Calculated properties

DFT-PBEsol predicts that AlBP2 in #115 (remark: doubtful: the cell and its end members may not have kept one structure) has an energy relative to the composition-weighted average of BP and AlP in their F-43m forms of 260.0 meV/atom.